First-principles data

HSE06 (relaxed in HSE06) + transition-state theory with r²SCAN prefactors predicts that an O vacancy in amorphous InGaZnO4 of low density (5.53 g/cm³) (mean over samples) (remark: a learned potential made the glass; not checked against measurements) has an Arrhenius activation energy of the defect diffusivity (q = +2, 100–400 °C) of 1.40 eV.